First-principles data

Ta₆In₅ (P6₃/mmc, no. 194), V_In⁰ (next to 8 Ta), 44-atom cell by DFT (PBE) -> mean outward relaxation of the nearest neighbours around the defect -0.353 Å, largest displacement of a host atom 0.931 Å
IrNi₃Si₄ (Pm, no. 6), Si_Ir⁰, 32-atom cell by DFT (PBE) (remark: doubtful: the result may have an error that comes from the set-up or the analysis) -> mean outward relaxation of the nearest neighbours around the defect 0.005 Å
zinc-blende BP, P_B⁰, 54-atom cell by r2SCAN meta-GGA -> mean outward relaxation of the nearest neighbours around the defect 0.205 Å, largest displacement of a host atom 0.205 Å
Nb2VN3 (Pmn21), neutral Nb vacancy (site 1 of 2), 24-atom cell by DFT (PBE) -> mean outward relaxation of the nearest neighbours around the defect 0.079 Å, largest displacement of a host atom 0.134 Å
InGa₂Al₃N₆ (Cm, no. 8), Ga_Al⁰ (site 1 of 3), 36-atom cell by DFT (PBE) -> mean outward relaxation of the nearest neighbours around the defect 0.053 Å, largest displacement of a host atom 0.059 Å
Zn₆S₅Se (P3m1, no. 156), V_Zn⁰ (site 6 of 6), 36-atom cell by DFT (PBEsol) -> mean outward relaxation of the nearest neighbours around the defect -0.065 Å, largest displacement of a host atom 0.111 Å
WCrS2Se2 (P3m1), neutral W-on-Cr antisite, 24-atom cell by PBE+D3(BJ) -> mean outward relaxation of the nearest neighbours around the defect 0.077 Å, largest displacement of a host atom 0.085 Å
Al₄Zr₂C₅ (R3̄m, no. 166), V_Al⁰ (site 1 of 2), 44-atom cell by DFT (PBEsol) -> mean outward relaxation of the nearest neighbours around the defect 0.315 Å, largest displacement of a host atom 0.478 Å
WMoAl₁₀ (P312, no. 149), W_Al⁰ (site 5 of 5), 36-atom cell by DFT (PBE) -> mean outward relaxation of the nearest neighbours around the defect -0.019 Å, largest displacement of a host atom 0.051 Å
willemite-II Si3N4 (I-43d), neutral Si-on-N antisite, 28-atom cell by DFT (PBE) -> mean outward relaxation of the nearest neighbours around the defect 0.327 Å, largest displacement of a host atom 0.327 Å
BiSb3Te6 (P1), neutral Te vacancy (site 5 of 6), 30-atom cell by r2SCAN+D3(BJ) -> mean outward relaxation of the nearest neighbours around the defect -0.195 Å, largest displacement of a host atom 0.594 Å
Zn₂GaAl₃O₈ (P1, no. 1), Al_Zn⁰ (site 1 of 2), 28-atom cell by DFT (PBEsol) -> mean outward relaxation of the nearest neighbours around the defect -0.151 Å, largest displacement of a host atom 0.177 Å